Relaxed structures from a DFT study of interstitial O near the interface of amorphous Al2O3 on amorphous InGaZn4O7

They can include metastable forms and reference structures, such as a clean host or a free molecule. Learned potentials proposed many of the starting structures, and made any amorphous part.

A periodic cell (Al52Ga11In11O156Zn44), relaxed in r2SCAN:
274
Lattice="11 0 0 0 11 0 0 0 25.5228" pbc="T T T"
Al 3.615 1.339 0.049
Zn 3.559 4.396 0.057
Zn 0.548 1.326 0.214
O 5.532 3.957 0.197
O 8.543 7.741 0.164
Al 10.665 4.571 0.369
Zn 2.227 6.962 0.39
Zn 5.074 8.615 0.357
Ga 6.622 0.48 0.514
Zn 10.495 7.89 0.466
O 6.972 9.706 0.566
In 7.531 5.806 0.67
O 3.194 8.826 0.784
Zn 8.605 2.28 1.421
O 5.988 7.193 1.423
O 2.978 5.595 1.454
O 3.961 1.861 1.703
O 10.414 1.546 1.838
O 6.861 1.348 2.117
O 7.762 3.957 2.08
O 0.863 7.597 2.104
In 7.735 8.443 2.116
O 10.839 4.466 2.159
In 5.702 3.192 2.288
Zn 4.45 6.513 2.393
Zn 1.343 5.693 2.598
O 8.66 6.584 2.557
Zn 2.36 8.893 2.636
Zn 10.732 10.882 2.803
O 9.537 9.356 2.944
O 1.679 10.677 3.028
Ga 3.051 0.95 3.059
Zn 0.328 2.765 3.176
O 4.869 4.875 3.336
In 8.946 4.812 3.642
Zn 10.486 7.689 3.552
O 3.792 7.908 3.627
O 6.95 9.579 3.649
O 2.164 2.436 3.802
O 4.406 10.978 3.823
Zn 6.314 0.615 3.852
O 5.489 2.506 4.391
Zn 5.261 8.957 4.447
O 1.953 5.463 4.457
Ga 8.649 10.015 4.594
O 10.206 3.358 4.721
In 3.426 3.844 4.683
O 10.289 0.161 4.79
Zn 5.742 5.755 4.842
O 0.927 8.374 4.86
O 9.96 6.297 5.032
Zn 2.607 7.301 5.086
O 7.676 0.439 5.349
O 7.569 5.018 5.28
Zn 1.015 10.318 5.257
O 6.36 7.389 5.572
Zn 4.321 0.546 5.696
In 0.382 4.822 5.76
O 8.935 8.635 5.78
Zn 9.452 1.582 5.907
Ga 8.136 6.864 5.914
O 4.658 4.662 6.105
O 2.466 0.258 6.17
In 6.467 3.244 6.18
O 5.071 9.769 6.209
In 10.754 7.949 6.62
O 1.86 3.59 6.658
O 3.284 7.732 6.834
Zn 6.662 10.804 6.911
O 5.423 1.467 7.042
Zn 1.556 1.661 7.024
O 8.223 2.473 7.136
Zn 5.385 8.164 7.252
O 0.599 6.169 7.431
O 0.795 9.527 7.426
Zn 2.867 9.613 7.39
O 10.738 1.499 7.582
O 8.772 6.908 7.731
Zn 4.707 5.124 7.986
O 6.276 4.046 8.21
Zn 2.374 6.8 8.225
O 6.781 9.61 8.42
Zn 9.733 2.881 8.531
Ga 2.005 3.845 8.523
O 5.622 6.765 8.539
Zn 4.263 1.195 8.576
Zn 0.085 10.858 8.628
Zn 7.021 2.352 8.78
O 2.592 2.128 8.891
Zn 7.324 5.633 8.855
Zn 10.272 5.735 8.95
O 3.878 10.309 8.915
O 3.141 5.136 9.13
In 8.375 8.517 9.174
O 8.821 4.483 9.332
O 0.424 4.018 9.413
O 9.554 10.155 9.676
O 2.372 7.747 9.844
O 5.719 1.401 9.929
O 8.591 2.055 10.058
Zn 5.72 10.238 10.065
O 10.445 7.171 10.241
O 1.192 10.985 10.25
O 7.55 7.076 10.428
Zn 5.543 7.291 10.394
In 2.87 9.621 10.681
Ga 8.591 0.385 10.804
In 2.169 1.711 10.985
Ga 1.091 7.279 11.047
Ga 8.451 3.693 11.094
Zn 3.483 5.13 11.219
O 4.788 8.855 11.243
O 6.627 3.924 11.322
O 7.222 10.341 11.313
Ga 5.435 2.494 11.373
Zn 0.431 4.412 11.375
Zn 10.812 10.002 11.403
O 3.731 3.206 11.51
Zn 9.001 6.962 11.745
O 3.514 0.323 11.805
O 9.627 4.958 11.833
O 4.956 6.158 11.939
O 1.718 5.785 12.032
O 1.216 8.827 12.036
O 9.793 0.436 12.181
O 0.739 2.674 12.157
O 9.426 8.665 12.642
Zn 6.494 5.325 12.746
O 8.476 2.666 12.86
Zn 4.769 7.863 12.98
Zn 7.77 9.607 13.014
O 5.656 1.644 13.108
Ga 10.198 1.994 13.129
Al 4.145 0.548 13.408
O 8.014 6.25 13.607
Zn 0.039 8.597 13.681
Zn 9.664 5.27 13.791
O 3.031 7.537 13.857
Zn 4.313 3.289 14.013
Al 2.015 6.08 14.018
Ga 7.128 2.453 14.091
Zn 1.58 2.698 14.15
O 6.368 8.368 14.094
O 2.723 4.438 14.217
O 0.228 6.677 14.2
O 3.202 1.679 14.261
O 6.192 4.103 14.3
O 4.255 10.008 14.347
O 0.213 1.25 14.42
O 10.543 3.732 14.399
O 7.242 10.692 14.574
O 1.267 9.625 14.834
Al 2.89 8.923 14.923
Al 7.574 7.335 14.965
Al 5.832 9.817 15.257
Al 0.391 10.997 15.554
O 7.848 1.938 15.725
O 9.068 7.794 15.837
Al 8.167 0.228 15.949
O 9.73 10.412 15.929
Al 5.909 4.817 16.023
O 4.335 5.699 16.017
O 1.804 5.995 15.983
Al 0.164 6.707 16.02
O 4.588 3.274 16.091
Al 10.777 3.767 16.121
Al 2.97 4.429 16.142
O 6.76 6.445 16.218
O 1.509 3.24 16.271
O 5.388 0.236 16.542
O 10.12 5.41 16.591
O 3.187 8.369 16.559
O 6.466 8.994 16.698
O 7.458 4.211 16.891
O 0.311 8.178 17.049
Al 9.716 8.968 16.958
O 0.932 0.514 17.069
Al 4.863 1.848 17.066
O 9.877 2.853 17.265
Al 3.519 6.478 17.423
Al 7.981 2.574 17.499
Al 8.56 5.417 17.529
Al 1.646 1.975 17.55
O 7.799 0.134 17.707
Al 1.908 8.57 17.748
Al 6.412 7.55 17.799
O 3.332 1.584 17.933
O 3.1 4.702 17.954
Al 6.13 10.374 18.002
O 6.184 2.497 18.132
O 7.76 6.633 18.55
O 5.003 6.651 18.45
O 2.39 7.171 18.635
O 9.473 9.465 18.653
O 2.074 9.944 18.846
O 1.112 2.93 18.946
O 3.553 10.012 18.982
O 8.763 1.969 19.14
Al 10.198 3.107 19.118
O 9.168 4.615 19.084
O 5.997 8.936 19.061
Al 8.964 0.2 19.239
O 5.405 0.458 19.384
Al 3.63 0.779 19.497
Al 2.499 4.176 19.509
Al 5.821 3.06 19.744
O 3.943 2.816 20.136
O 6.428 4.719 20.057
O 1.106 5.3 20.064
Al 8.158 5.643 20.14
Al 5.171 5.977 20.075
Al 9.944 8.541 20.066
O 0.66 8.409 20.192
O 10.679 0.273 20.283
Al 1.903 6.995 20.338
Al 4.835 8.784 20.418
O 9.28 7.029 20.463
Al 1.163 10.143 20.501
O 3.601 5.414 20.624
O 7.848 10.808 20.592
O 2.424 0.431 20.802
Al 6.24 0.391 20.986
O 10.524 3.058 20.956
O 3.183 8.304 21.008
O 5.737 7.271 21.138
O 6.035 2.156 21.266
Al 0.553 4.394 21.449
O 5.214 10.055 21.6
Al 10.743 1.461 21.686
O 9.553 9.186 21.685
Al 4.364 2.612 21.924
O 8.364 5.55 22.022
O 2.153 3.771 22.055
O 1.798 6.577 22.145
Al 9.018 7.298 22.197
Al 8.46 10.483 22.257
O 0.94 10.078 22.399
Al 3.26 5.305 22.507
Al 2.341 0.331 22.602
O 9.247 1.147 22.565
O 3.968 1.139 22.791
Al 2.945 8.034 22.764
O 4.704 4.083 22.858
O 6.84 0.31 22.951
O 1.062 1.623 22.96
O 10.76 4.811 22.995
Al 5.937 7.258 23.012
O 7.61 7.965 22.97
O 4.185 6.801 23.151
O 10.418 7.473 23.3
O 7.539 3.397 23.429
Al 8.935 4.597 23.358
Al 10.613 9.289 23.406
Al 5.031 10.537 23.366
Al 7.88 1.674 23.549
O 3.237 9.834 23.495
Al 0.799 6.333 23.686
Al 1.64 3.261 23.791
O 8.962 9.941 23.927
Al 6.039 4.261 24.02
O 2.265 5.078 24.113
O 5.723 8.873 24.062
O 6.532 5.925 24.176
O 1.915 7.847 24.232
Al 7.683 8.871 24.546
O 3.032 2.735 24.766
Al 2.11 9.56 25.02
O 5.039 0.405 25.071
O 0.394 3.158 25.132
O 9.057 4.734 25.146
O 0.29 9.52 25.116
O 7.985 1.46 25.272
O 2.167 0.316 25.502
O 0.329 6.137 25.456

A periodic cell (Al52Ga11In11O156Zn44, charge -1, net moment 1 μB), relaxed in r2SCAN:
274
Lattice="11 0 0 0 11 0 0 0 25.5228" pbc="T T T"
O 2.175 0.302 0.037
Al 3.617 1.33 0.052
Zn 3.569 4.376 0.051
Zn 0.551 1.313 0.199
O 5.521 3.902 0.186
O 8.563 7.755 0.188
Al 10.688 4.566 0.344
Zn 2.297 6.922 0.31
Zn 10.525 7.894 0.449
Zn 5.084 8.627 0.351
Ga 6.623 0.491 0.513
O 6.989 9.72 0.58
In 7.553 5.818 0.654
O 3.203 8.815 0.778
Zn 8.611 2.291 1.43
O 2.992 5.594 1.449
O 6 7.199 1.429
O 3.963 1.854 1.71
O 10.421 1.547 1.838
O 6.864 1.352 2.126
O 7.76 3.97 2.074
O 10.853 4.463 2.138
O 0.848 7.603 2.108
In 7.738 8.45 2.123
In 5.7 3.191 2.279
Zn 4.458 6.519 2.388
Zn 1.344 5.713 2.568
O 8.674 6.595 2.579
Zn 2.352 8.88 2.607
Zn 10.723 10.887 2.802
O 9.53 9.365 2.963
Ga 3.047 0.941 3.055
O 1.674 10.663 3.055
Zn 0.331 2.775 3.164
O 4.867 4.875 3.332
Zn 10.47 7.679 3.541
In 8.938 4.813 3.643
O 3.786 7.907 3.626
O 6.944 9.578 3.661
O 2.16 2.427 3.801
O 4.401 10.977 3.832
Zn 6.308 0.617 3.856
O 5.486 2.508 4.391
O 1.943 5.464 4.442
Zn 5.252 8.956 4.447
Ga 8.644 10.016 4.606
O 10.201 3.365 4.709
In 3.418 3.845 4.672
O 10.283 0.165 4.798
Zn 5.733 5.752 4.841
O 0.913 8.37 4.862
O 9.944 6.3 5.046
Zn 2.597 7.302 5.08
Zn 1.025 10.317 5.218
O 7.558 5.011 5.282
O 7.668 0.439 5.361
O 6.35 7.382 5.58
Zn 4.306 0.534 5.706
In 0.377 4.828 5.751
O 8.917 8.64 5.803
Zn 9.44 1.578 5.917
Ga 8.126 6.86 5.921
O 4.642 4.66 6.103
O 2.451 0.247 6.175
In 6.454 3.24 6.182
O 5.066 9.763 6.212
O 1.844 3.585 6.646
In 10.746 7.956 6.616
O 3.268 7.731 6.835
Zn 6.651 10.797 6.918
O 5.409 1.462 7.047
Zn 1.535 1.653 7.02
O 8.21 2.478 7.141
Zn 5.367 8.159 7.258
O 0.583 6.172 7.426
O 0.782 9.518 7.448
Zn 2.838 9.606 7.407
O 10.718 1.496 7.588
O 8.745 6.894 7.741
Zn 4.684 5.12 7.986
O 6.254 4.043 8.211
Zn 2.356 6.797 8.227
O 6.764 9.6 8.426
Zn 9.715 2.88 8.542
Ga 1.989 3.838 8.513
O 5.596 6.759 8.547
Zn 4.25 1.193 8.586
Zn 0.065 10.855 8.634
Zn 7.002 2.354 8.788
O 2.566 2.115 8.868
Zn 7.301 5.63 8.861
Zn 10.243 5.737 8.937
O 3.859 10.305 8.925
O 3.116 5.133 9.125
In 8.359 8.508 9.184
O 8.794 4.48 9.346
O 0.396 4.021 9.382
O 9.526 10.156 9.671
O 2.344 7.749 9.842
O 5.706 1.394 9.937
O 8.562 2.053 10.066
Zn 5.696 10.223 10.072
O 10.42 7.164 10.239
O 1.174 10.979 10.253
O 7.528 7.07 10.435
Zn 5.522 7.273 10.41
In 2.848 9.615 10.697
Ga 8.555 0.376 10.803
In 2.155 1.705 10.976
Ga 1.065 7.281 11.048
Ga 8.426 3.693 11.109
Zn 3.466 5.108 11.245
O 4.763 8.84 11.249
O 6.604 3.915 11.349
Zn 0.406 4.426 11.344
O 7.195 10.324 11.321
Ga 5.411 2.483 11.389
O 3.706 3.187 11.442
Zn 10.784 10.005 11.413
O 3.499 0.32 11.813
O 9.609 4.957 11.84
Zn 8.974 6.951 11.759
O 1.698 5.783 12.026
O 4.94 6.14 11.954
O 1.188 8.826 12.036
O 0.724 2.696 12.111
O 9.765 0.447 12.164
O 9.399 8.67 12.623
Zn 6.467 5.305 12.789
O 8.475 2.681 12.882
Zn 4.744 7.85 12.997
Zn 7.727 9.575 13.029
O 5.657 1.63 13.115
Ga 10.205 2.006 13.096
Al 4.136 0.54 13.416
O 8.005 6.233 13.617
Zn 10.997 8.606 13.693
Zn 9.668 5.267 13.806
O 3.003 7.538 13.854
Al 2.001 6.071 14.011
Ga 7.13 2.429 14.113
Zn 4.341 3.259 14.145
O 6.337 8.331 14.103
Zn 1.595 2.724 14.152
O 2.774 4.45 14.208
O 0.204 6.689 14.19
O 0.273 1.23 14.305
O 3.211 1.683 14.272
O 4.222 9.994 14.341
O 10.591 3.736 14.392
O 6.193 4.077 14.352
O 7.206 10.637 14.597
O 1.237 9.634 14.824
Al 2.85 8.919 14.929
Al 7.553 7.316 14.982
Al 5.775 9.793 15.29
Al 0.367 0.032 15.507
O 7.848 1.899 15.738
O 9.014 7.869 15.827
O 1.793 5.981 15.929
O 9.724 10.431 15.905
Al 8.129 0.183 15.968
Al 0.186 6.718 16.018
Al 10.823 3.788 16.12
Al 5.922 4.8 16.084
O 4.37 5.733 16.055
O 4.596 3.262 16.206
Al 2.981 4.497 16.177
O 1.558 3.281 16.279
O 6.825 6.388 16.252
O 5.391 0.198 16.542
O 10.123 5.426 16.562
O 3.132 8.386 16.568
O 6.285 8.89 16.722
O 0.839 0.674 16.974
O 7.435 4.153 16.955
O 0.309 8.173 17.035
Al 9.735 8.992 16.954
Al 4.866 1.777 17.156
O 9.871 2.915 17.24
Al 7.996 2.528 17.513
Al 8.61 5.319 17.549
Al 3.578 6.583 17.458
Al 1.684 2.003 17.557
O 7.77 0.022 17.704
Al 1.874 8.658 17.815
Al 6.546 7.521 17.872
O 3.314 1.424 17.957
O 3.107 4.803 17.964
Al 6.079 10.201 18.036
O 6.204 2.401 18.204
O 5.051 6.751 18.524
O 7.858 6.549 18.552
O 2.402 7.231 18.64
O 9.532 9.45 18.666
O 1.826 10.12 18.733
O 1.136 2.959 18.935
O 4.267 9.578 18.856
O 8.821 1.907 19.073
Al 10.237 3.064 19.105
O 9.207 4.556 19.119
Al 3.335 0.067 19.155
Al 8.946 0.146 19.229
O 6.514 8.851 19.193
O 5.309 0.364 19.324
Al 2.54 4.224 19.511
Al 5.76 3.122 19.734
O 6.453 4.735 20.049
O 3.969 3.131 20.108
O 1.14 5.314 20.075
Al 5.193 5.983 20.121
Al 9.976 8.489 20.067
Al 8.198 5.611 20.151
O 0.695 8.379 20.238
O 10.649 0.282 20.312
Al 2.016 6.999 20.36
Al 5.038 8.726 20.364
Al 1.107 10.143 20.412
O 9.336 6.976 20.487
O 7.836 10.898 20.608
O 3.576 5.575 20.653
O 2.514 0.264 20.751
Al 6.187 0.398 20.934
O 10.546 3.041 20.954
O 3.3 8.296 21.008
O 5.957 2.137 21.194
O 5.822 7.223 21.196
Al 0.572 4.387 21.429
O 5.291 10.015 21.597
Al 10.745 1.449 21.698
O 9.507 9.172 21.662
Al 4.282 2.635 21.837
O 8.36 5.537 22.036
O 2.182 3.777 22.059
O 1.824 6.601 22.168
Al 9.02 7.293 22.201
Al 8.45 10.51 22.242
O 0.923 10.083 22.391
Al 2.37 0.286 22.529
Al 3.277 5.334 22.523
O 9.262 1.16 22.601
Al 2.985 8.059 22.745
O 3.963 1.15 22.75
O 4.702 4.082 22.838
O 1.108 1.61 22.917
O 6.838 0.337 22.981
O 10.779 4.814 22.98
Al 5.957 7.246 23.05
O 7.635 7.918 23.036
O 4.203 6.815 23.204
Al 8.952 4.58 23.35
O 10.421 7.486 23.305
Al 5.058 10.556 23.34
O 7.543 3.389 23.428
Al 10.615 9.302 23.39
O 3.255 9.848 23.493
Al 7.888 1.673 23.57
Al 0.804 6.349 23.666
Al 1.657 3.243 23.771
O 8.964 9.949 23.914
Al 6.03 4.234 24.007
O 2.28 5.079 24.125
O 5.748 8.887 24.073
O 6.521 5.896 24.216
O 1.926 7.872 24.222
Al 7.699 8.883 24.556
O 3.022 2.719 24.775
Al 2.115 9.566 25.01
O 5.043 0.408 25.07
O 0.392 3.139 25.102
O 9.075 4.732 25.138
O 0.291 9.537 25.113
O 7.999 1.469 25.294
O 0.35 6.138 25.445

A periodic cell (Al52Ga11In11O156Zn44, net moment 2 μB), relaxed in r2SCAN:
274
Lattice="11 0 0 0 11 0 0 0 25.5228" pbc="T T T"
O 2.173 0.318 0.035
Al 3.617 1.345 0.06
Zn 3.566 4.395 0.055
Zn 0.549 1.321 0.225
O 5.525 3.923 0.185
O 8.554 7.752 0.176
Al 10.677 4.563 0.354
Zn 2.244 6.96 0.379
Zn 5.08 8.629 0.366
Ga 6.625 0.491 0.522
Zn 10.508 7.898 0.455
O 6.983 9.72 0.58
In 7.545 5.809 0.664
O 3.202 8.835 0.792
Zn 8.61 2.287 1.433
O 5.998 7.197 1.425
O 2.986 5.599 1.452
O 3.967 1.863 1.715
O 10.415 1.546 1.848
O 6.867 1.355 2.127
O 7.76 3.966 2.075
O 10.851 4.458 2.145
O 0.866 7.599 2.098
In 7.739 8.444 2.124
In 5.701 3.194 2.285
Zn 4.458 6.515 2.39
Zn 1.346 5.694 2.587
O 8.674 6.586 2.562
Zn 2.362 8.89 2.636
Zn 10.727 10.883 2.809
O 9.538 9.355 2.958
Ga 3.052 0.946 3.061
O 1.676 10.671 3.052
Zn 0.332 2.768 3.176
O 4.87 4.875 3.334
Zn 10.486 7.68 3.54
In 8.944 4.811 3.642
O 3.795 7.904 3.63
O 6.952 9.577 3.659
O 2.164 2.429 3.806
O 4.408 10.975 3.826
Zn 6.315 0.615 3.857
O 5.486 2.506 4.395
Zn 5.259 8.957 4.449
O 1.951 5.46 4.45
Ga 8.65 10.011 4.606
O 10.204 3.362 4.716
In 3.427 3.842 4.679
O 10.288 0.158 4.799
Zn 5.74 5.754 4.842
O 0.93 8.37 4.853
O 9.957 6.3 5.036
Zn 2.61 7.294 5.085
Zn 1.028 10.317 5.233
O 7.567 5.014 5.28
O 7.674 0.435 5.357
O 6.36 7.385 5.576
Zn 4.318 0.544 5.698
In 0.382 4.823 5.756
O 8.928 8.637 5.804
Zn 9.445 1.574 5.914
Ga 8.135 6.859 5.917
O 4.653 4.662 6.104
O 2.465 0.252 6.173
In 6.463 3.242 6.182
O 5.062 9.763 6.215
In 10.761 7.95 6.609
O 1.855 3.583 6.651
O 3.28 7.723 6.837
Zn 6.656 10.796 6.914
O 5.421 1.462 7.046
Zn 1.544 1.654 7.016
O 8.219 2.474 7.139
Zn 5.376 8.154 7.252
O 0.594 6.168 7.428
O 0.8 9.515 7.436
Zn 2.866 9.607 7.391
O 10.73 1.49 7.586
O 8.757 6.886 7.736
Zn 4.697 5.12 7.986
O 6.265 4.039 8.214
Zn 2.366 6.797 8.229
O 6.773 9.604 8.424
Zn 9.726 2.875 8.533
Ga 2.001 3.836 8.514
O 5.612 6.758 8.543
Zn 4.258 1.187 8.576
Zn 0.079 10.847 8.626
Zn 7.012 2.346 8.781
O 2.584 2.118 8.882
Zn 7.316 5.625 8.851
Zn 10.26 5.73 8.938
O 3.872 10.302 8.925
O 3.131 5.127 9.132
In 8.366 8.502 9.161
O 8.81 4.475 9.339
O 0.414 4.014 9.393
O 9.542 10.141 9.671
O 5.713 1.389 9.932
O 2.37 7.734 9.855
O 8.581 2.045 10.062
Zn 5.708 10.223 10.066
O 10.443 7.155 10.242
O 1.184 10.971 10.25
O 7.543 7.07 10.427
Zn 5.538 7.278 10.401
In 2.861 9.611 10.688
Ga 8.573 0.368 10.792
In 2.166 1.699 10.973
Ga 8.445 3.685 11.096
Ga 1.085 7.269 11.053
Zn 3.48 5.109 11.221
O 4.778 8.841 11.249
O 6.622 3.899 11.344
Zn 0.429 4.408 11.35
O 7.203 10.336 11.323
Ga 5.425 2.473 11.381
Zn 10.8 9.988 11.397
O 3.723 3.187 11.496
Zn 8.996 6.945 11.737
O 3.5 0.314 11.819
O 9.631 4.943 11.83
O 4.95 6.138 11.946
O 1.713 5.774 12.039
O 1.202 8.818 12.041
O 0.737 2.674 12.13
O 9.774 0.42 12.17
O 9.409 8.648 12.644
Zn 6.478 5.296 12.76
O 8.489 2.669 12.882
Zn 4.749 7.846 12.982
Zn 7.756 9.59 13.015
O 5.658 1.623 13.119
Ga 10.21 1.98 13.092
Al 4.135 0.538 13.419
O 8.02 6.213 13.588
Zn 0.02 8.6 13.689
Zn 9.691 5.259 13.784
O 3.019 7.532 13.863
Al 2.013 6.069 14.008
Ga 7.132 2.428 14.096
Zn 1.59 2.71 14.15
Zn 4.324 3.266 14.069
O 6.35 8.334 14.1
O 2.758 4.441 14.226
O 0.223 6.682 14.211
O 3.211 1.675 14.289
O 6.19 4.071 14.333
O 4.233 9.991 14.346
O 0.244 1.238 14.355
O 10.6 3.74 14.4
O 7.224 10.637 14.599
O 1.249 9.632 14.837
Al 7.578 7.3 14.927
Al 2.862 8.916 14.932
Al 5.796 9.776 15.259
Al 0.377 0.02 15.53
O 7.84 1.911 15.74
O 8.993 7.855 15.836
O 9.73 10.418 15.918
Al 8.157 0.201 15.95
Al 5.904 4.78 16.049
O 4.364 5.72 16.047
O 1.821 5.992 15.964
Al 0.205 6.704 16.032
Al 10.819 3.776 16.124
O 4.591 3.264 16.176
Al 2.982 4.471 16.168
O 6.793 6.387 16.184
O 1.55 3.261 16.291
O 5.383 0.211 16.531
O 10.134 5.421 16.582
O 3.138 8.382 16.575
O 6.283 8.911 16.739
O 0.835 0.637 17.022
O 7.409 4.165 16.982
O 0.302 8.168 17.047
Al 9.722 8.974 16.954
Al 4.841 1.794 17.115
O 9.852 2.922 17.254
Al 3.535 6.561 17.428
Al 7.985 2.529 17.514
Al 1.674 1.989 17.571
Al 8.624 5.311 17.563
O 7.773 0.046 17.694
Al 6.502 7.429 17.724
Al 1.874 8.639 17.813
O 3.319 1.418 17.958
O 3.108 4.781 17.961
Al 6.099 10.281 17.972
O 6.173 2.38 18.21
O 7.828 6.573 18.517
O 5.037 6.752 18.485
O 2.4 7.217 18.647
O 9.49 9.444 18.664
O 1.925 10.09 18.749
O 1.126 2.955 18.94
O 4.383 9.531 18.882
O 8.802 1.916 19.09
Al 10.226 3.074 19.118
O 9.195 4.574 19.136
Al 3.376 0.081 19.17
Al 8.963 0.158 19.237
O 6.423 8.884 19.2
O 5.319 0.38 19.335
Al 2.522 4.221 19.505
Al 5.736 3.142 19.733
O 6.435 4.757 20.036
O 3.952 3.143 20.108
O 1.123 5.307 20.081
Al 5.171 6.001 20.092
Al 9.976 8.507 20.07
Al 8.173 5.625 20.155
O 0.691 8.38 20.208
O 10.666 0.273 20.29
Al 1.996 6.982 20.364
Al 1.14 10.132 20.422
O 9.271 7.019 20.471
Al 4.942 8.727 20.485
O 3.561 5.602 20.647
O 7.82 10.851 20.59
O 2.537 0.27 20.754
Al 6.203 0.422 20.999
O 10.542 3.035 20.956
O 3.244 8.331 21.035
O 5.941 2.157 21.186
O 5.793 7.247 21.182
Al 0.57 4.376 21.441
O 5.262 10.046 21.616
Al 10.751 1.442 21.692
O 9.527 9.185 21.666
Al 4.252 2.655 21.845
O 8.363 5.545 22.032
O 2.19 3.772 22.056
O 1.809 6.608 22.174
Al 9.013 7.3 22.205
Al 8.453 10.501 22.244
O 0.931 10.08 22.378
Al 2.37 0.294 22.54
Al 3.271 5.343 22.529
O 9.256 1.151 22.576
O 3.961 1.161 22.757
O 4.7 4.101 22.831
Al 2.949 8.062 22.779
O 6.834 0.355 22.946
O 1.107 1.612 22.91
O 10.773 4.81 22.982
O 7.618 7.945 23.01
Al 5.947 7.252 23.064
O 4.193 6.83 23.194
O 10.418 7.486 23.3
O 7.541 3.391 23.417
Al 8.946 4.585 23.353
Al 10.617 9.304 23.394
Al 5.037 10.567 23.372
O 3.243 9.855 23.507
Al 7.896 1.678 23.568
Al 0.798 6.344 23.683
Al 1.656 3.249 23.783
O 8.956 9.953 23.913
Al 6.029 4.241 24.006
O 2.269 5.08 24.119
O 5.737 8.896 24.076
O 6.526 5.904 24.2
O 1.913 7.871 24.249
Al 7.693 8.885 24.559
O 3.031 2.733 24.774
Al 2.109 9.578 25.033
O 5.045 0.423 25.072
O 0.389 3.14 25.106
O 9.066 4.726 25.139
O 0.284 9.546 25.112
O 7.997 1.464 25.287
O 0.331 6.137 25.45
